When La₂S₂HF in P6̄m2 is calculated with GGA-PBEsol, the elastic constant C13 is 51.12 GPa, the elastic constant C33 is 120.0 GPa, the elastic constant C44 is 53.00 GPa, the Poisson's ratio (Hill average) is 0.261, the longitudinal speed of sound in a polycrystal is 5.389 km/s and the transverse speed of sound in a polycrystal is 3.064 km/s.
We ran SevenNet-0 (machine-learned potential) on Ga₃Zn₄CuY₂ in P4̄m2 ((100)-plane biaxial strain: +2%) and found that its volume is 18.1 Å³ per atom.
When ordered ZrSSe₀.₅Te₀.₅ in Cm is calculated with rev-vdW-DF2, the volume is 25.2 Å³ per atom.
When Sn₂CuAg₂Pt in Immm is calculated with SevenNet-l3i5 (machine-learned potential), the bulk modulus is 77 GPa.
We ran optB88-vdW on PtPdSi2 in P21/m and found that its lowest optical phonon at the zone centre (negative if imaginary) is 51.46 cm⁻¹.
We ran v2-sregTM on ordered Mg₀.₅Cd₀.₅Se in P4/mmm and found that its density of states within about 0.2 eV of the Fermi level is 0.071 states/eV per atom.
We ran GGA-PBEsol on Ni₃CoPd₂Ru₂Mn₄ in I4mm and found that its density of states within about 0.4 eV of the Fermi level is 1.182 states/eV per atom, its spin polarisation near the Fermi level is -6.21 % and its largest spin moment on one atom is 3.449 μB.
We ran GGA-PBEsol on WO₃ (tungsten(VI) oxide) in P4̄2₁m (-0.8% strain applied along the [001] axis) (remark: doubtful) and found that its electron effective mass is 0.35 electron masses. Measurements on unstrained WO3 (P21/c) find an electron mass of 0.9 m_e (298 K, approximate value).
When Al2TeS4 in C2/m is calculated with PET-OMat-S+D3(BJ) (machine-learned potential), the bulk modulus is 25 GPa.
When Sc₄Sb₂GeP in P3̄m1 is calculated with GGA-PBEsol, the elastic constant C33 is 131.8 GPa, the elastic constant C44 is 70.59 GPa, the Poisson's ratio (Hill average) is 0.301, the longitudinal speed of sound in a polycrystal is 5.085 km/s, the transverse speed of sound in a polycrystal is 2.713 km/s and the elastic Debye temperature is 323.7 K.
We ran GGA-PBEsol on CaNiSi2 in R-3m and found that its volume is 17.0 Å³ per atom.
We ran r²SCAN on CdI2-type palladium ditelluride and found that its lattice constant a is 4.066 Å, its lattice constant c is 5.261 Å, its density is 7.972 g/cm³, its mean distance to the nearest neighbour is 2.719 Å, its shortest distance from Te to its first shell of neighbours is 2.719 Å and its longest distance from Te to its first shell of neighbours is 2.719 Å. Experimentally, it has a = 4.036, c = 5.128 Å (CdI2 type) and a density of 8.3 g/cm³ (Cd(OH)2 (C6) type, single crystal, X-ray density).